First-principles data

With r2SCAN+SOC, we obtain for In2S in Cmcm a formation energy from the elements of -0.42 eV atom⁻¹.
With GW (G₀W₀@r2SCAN), we obtain for Sr2AsI in R-3m (+3% strain applied along the [1-100] axis) a calculated direct band gap of 2.772 eV.
Calculations on Ba2MnH7 in Cm with GGA-PBEsol (remark: doubtful) yield an effective mass of electrons of 1.23 mₑ.
Calculations on HfTi4Mn in C2/m (-3.6% biaxial strain in the (001) plane) with HSE yield a calculated bandgap energy of 0.00 eV.